Computed values

* Zn at the Σ17 (410)[001] symmetric tilt grain boundary in fcc Cu, with 1.26 solute atoms per square nanometre: r2SCAN meta-GGA (remark: this method missed its lab check) impurity segregation energy at its preferred segregation site, relative to its preferred site in bulk copper (negative if bound) -0.19 eV